Crystal; System; Functional; Remark; Result
wurtzite AlN (11-20) slab model (space group P63mc, 10 cation layers, no substrate); with 4 adsorbed H2O per face in a 27 Å² surface unit cell; r2SCAN+rVV10; not checked against measurements; "mean net Bader charge of OH attached to 1 cation at the surface -0.83 e; mean Bader charge on H2O at the surface with no bonds to cations -0.03 e"
Mo(C2H5)I3* + H* → MoI3* + C2H6* on Mo(110); -; rev-vdW-DF2; further bonds break past the saddle; "r(Mo···C) of the scissile bond in the transition structure 2.31 Å; length of the forming C-H bond in the transition state 1.44 Å; magnitude of the imaginary vibrational wavenumber at the saddle point, slab kept rigid 708 cm⁻¹; q_ads(TS), net Bader charge -0.96 e; ΔZPE‡ (forward) 0.00 eV"
isolated S⁰–Ar⁰ atom pair; lowest electronic state found, relative to the separated-atom limit; scalar-relativistic Hartree-Fock; not checked against measurements; "interaction energy at a separation of 2.8 Å 0.364 eV; interaction energy at a separation of 3 Å 0.194 eV; interaction energy at a separation of 3.25 Å 0.087 eV"
clean monoclinic ZrO2(-111) surface; reacted acetic acid (split into C2H3O2 (on Zr) and H (on O)), areal coverage of 0.75 per square nanometer; r2SCAN on r2SCAN+rVV10 geometries; other products may be lower; ΔE_vac (adsorbate-covered minus adsorbate-free surface) -0.57 eV